Simulation summary

crystal & symmetry & system & experiment & functional & remark & result \\
\hline
orthorhombic cesium copper iodide (CsCu$_{2}$I$_{3}$) & Cmcm & +2.25% biaxial strain in the (010) plane, other dimensions held & - & r2SCAN & - & hole eff. mass (directional harmonic avg.) 1.763 m_e \\
C & Fd-3m & at 4 GPa & C (diamond, Fd-3m): hole mass 1.1 m_e (single crystal, 1e+16 carriers per cm³, 300 K, type IIb, p-type, optical) & LDA & - & hole eff. mass (directional harmonic avg.) 0.346 m_e \\
monoclinic gallium aluminum nitride (Ga$_{5}$AlN$_{6}$) & Cm & - & - & PBEsol & - & hole eff. mass (directional harmonic avg.) 0.470 m_e \\
cubic potassium metaniobate & - & on the lattice of RbNbO3 & - & PBE & doubtful & hole eff. mass (directional harmonic avg.) 1.564 m_e \\
hexagonal tungsten molybdenum telluride (WMoTe$_{4}$) & P-6m2 & - & - & LDA & doubtful & hole eff. mass (directional harmonic avg.) 1.202 m_e \\
trigonal magnesium cadmium zinc sulfide (MgCdZn$_{2}$S$_{4}$) & P3m1 & +1.5% uniaxial strain along [11-20] & - & PBE+D3(BJ)+U & - & hole eff. mass (directional harmonic avg.) 0.605 m_e; elastic strain energy 0.924 meV/atom; uniaxial tensile stress (negative in compression) 0.952 GPa \\
orthorhombic magnesium zinc oxide (Mg$_{2}$Zn$_{3}$O$_{5}$) & Imm2 & - & - & optB88-vdW & - & hole eff. mass (directional harmonic avg.) 1.232 m_e \\
orthorhombic hafnium zirconate & Pmmn & - & - & PBE & doubtful & hole eff. mass (directional harmonic avg.) 1.273 m_e \\
monoclinic cadmium tin oxide (CdSn$_{2}$O$_{3}$) & C2/m & +1.2% uniaxial strain along [010] & - & PBE & - & hole eff. mass (directional harmonic avg.) 1.886 m_e; elastic strain energy 1.067 meV/atom; uniaxial tensile stress (negative in compression) 1.516 GPa \\
monoclinic hafnium zirconium titanium oxide (Hf$_{2}$ZrTiO$_{8}$) & Pm & - & - & PBEsol & doubtful & hole eff. mass (directional harmonic avg.) 1.449 m_e \\
Cd3SeTe2 & Imm2 & +1.5% biaxial strain in the (001) plane & - & PBE & - & hole eff. mass (directional harmonic avg.) 0.113 m_e; elastic strain energy 1.878 meV/atom; average in-plane normal stress (+ tensile, − compressive) 0.578 GPa \\
orthorhombic germanium(IV) oxide & C222$_{1}$ & - & - & PBE+U & doubtful & hole eff. mass (directional harmonic avg.) 3.810 m_e \\